## CrTiHfN3 (chromium titanium hafnium nitride) in #156, neutral missing Cr atom, 24-site supercell, all Δμ = 0 relative to the elemental phases
LDA results
remark: not the ground state; doubtful: it includes the strain energy of another functional's geometry
E_f: 0.93 eV

## Pt-Ni compound PtNi2 in #12, (010) surface, 3.7 Å thick film
PET-OMat-S (machine-learned potential) results
E_surf: 2.11 J m-2

## ordered Sn0.0625Ge0.1875Si0.75 in #8
HSE06 results
calculated widest gap in the density of states around E_F: 0.418 eV
calculated energy of the lowest unoccupied state relative to the highest occupied state: 0.418 eV

## Pd-Au-Zn compound Pd5Au2Zn2 in #12, neutral missing Zn atom, 36-site supercell, all Δμ = 0 relative to the elemental phases
PBEsol results
E_f: 2.30 eV

## Ca-Ag-Ga compound CaAg3Ga3 in #11, (010) surface, 8.7 Å thick film
r2SCAN results
E_surf: 0.81 J m-2

## scandium nickel borocarbide(100) surface in #139, 6.7 Å thick film
PBEsol results
E_surf: 2.57 J m-2

## CoNi2Cu2 in P-3m1, (0001) surface, 10.2 Å film
PBEsol results
work function: 5.00 eV

## Ag4CdGe2S7 in #9, substitutional Se impurity at the S site (site 2 of 7), 1 out of 14
HISS results
calculated widest gap in the density of states around E_F: 2.209 eV
calculated energy of the lowest unoccupied state relative to the highest occupied state: 2.209 eV

## NbSn2S4Se2 in C2/m, sheet, 1 layer
rVV10 results
work function: 5.71 eV

## RuP3 (ruthenium phosphide) in #2, substitutional Sn impurity at the P site (site 4 of 6), 1 out of 36
vdW-DF2 results
remark: doubtful: it includes the strain energy of another functional's geometry
substitution energy: 2.34 eV

## discandium trisulfide in #70, substitutional Ru impurity at the Sc site (site 2 of 2), 1 out of 16
PBEsol+DMFT results
max. long-lived d moment (PM state): 0.830 Bohr magnetons
maximum instantaneous local moment of a d shell: 1.508 Bohr magnetons

## ordered Sn0.375Ge0.0625Si0.5625 in #8, substitutional B impurity at the Si site (site 8 of 9), 1 out of 27
r2SCAN+rVV10 results
calculated energy of the lowest unoccupied state relative to the highest occupied state: 0.000 eV

## Ti-Co-Pt compound TiCo4Pt in #216, neutral missing Co atom, 24-site supercell, all Δμ = 0 relative to the elemental phases
r2SCAN+rVV10 results
remark: doubtful
E_f: 1.11 eV

## YNiP in P63/mmc
HSE06 results
density of states within about 0.4 eV of the Fermi energy: 0.289 states/eV per atom

## Nb2CN in #44
r2SCAN results
density of states within about 0.2 eV of the Fermi energy: 0.500 states/eV per atom
Fermi-surface average of v_F: 3.519 10⁵ m/s

## Ca2GaAl2 in C2/m, (010) surface, 8.9 Å film
HSE06 results
work function: 3.51 eV